Computed values

amorphous SiO2 with 4.1 OH per nm², reaction O-H* + Ru(EtCp)2 → O-Ru(EtCp)* + EtCpH (Ru(EtCp)2 = bis(ethylcyclopentadienyl)ruthenium) at a full inhibitor layer of butanoic acid (bound by nPrCOOH + OH* → C4H7O2* + H2O; 3.4 per nm²), less one molecule per cell,, 1.45 nm² cell / r²SCAN+rVV10 (remark: not checked against measurements; an unconfirmed saddle; one patch of a glass that a learned potential made; the slab has a lower form) / transition-state energy (relative to the separated reactants): 1.19 eV / activation barrier (from the adsorbed state): 2.00 eV